Computed values

Within DFT-PBE, CdMnO₂ (C2/m) is found to have a Debye temperature from elastic wave velocities of 358.3 K.

Within SevenNet-0 (machine-learned potential), Ta3Mo2VC6 (Pm) (-1.5% biaxial strain in the (100) plane) is found to have a volume of 10.6 Å3/atom.

Within DFT-PBEsol, fluorite-type CoSi₂ (Fm-3m) (+1% uniaxial strain along [111]) is found to have a softest optical mode frequency at q = 0 (negative if unstable) of 334.3 1/cm.

rutile TiO2 (P42/mnm) was studied in DFT-PBE, where its formation energy equals -3.04 eV/atom. Measurements on it find a formation enthalpy of -225 kcal/mol (rutile, 298 K).

AuAg₉InSn (P4mm) (-1% uniaxial strain along [001]) was studied in DFT (r2SCAN), where its DOS within ~0.4 eV of EF equals 0.277 states/eV per atom, its energy relative to the unstrained structure equals 0.446 meV per atom and its applied uniaxial stress (σ > 0 for tension) equals -0.729 GPa.

wurtzite CdS (-2% uniaxial strain along [11-20]) was studied in DFT-PBEsol, where its mean ε_trans equals 0.713 %.

Within SevenNet-0 (machine-learned potential), GeSnO₄ (I4₁md) is found to have a formation energy of -1.63 eV/atom.

MoAg (Cmmm) was studied in DFT-PBE, where its softest optical mode frequency at q = 0 (negative if unstable) equals 63.46 1/cm.

La₂ScAlO₆ (I4/m) (at 4 GPa) was studied in DFT (r2SCAN), where its directional harmonic mean hole mass ⟨1/mh*⟩⁻¹ equals 1.001 mₑ.

Within DFT (r2SCAN), LuVMo₂ (P2/m) is found to have a formation energy of 0.29 eV/atom.

Within GFN1-xTB (tight binding), WS2 (P63/mmc) (+3% biaxial strain in the (0001) plane) is found to have an energy relative to the unstrained structure of 21.56 meV per atom and a direction-averaged in-plane stress σip (positive for tension) of 6.444 GPa.

Within DFT-PBEsol, TiS₂ (P-3m1) (+1.5% biaxial strain in the (0001) plane, other dimensions held) is found to have a mean Fermi velocity ⟨vF⟩ of 3.120 10⁵ m/s.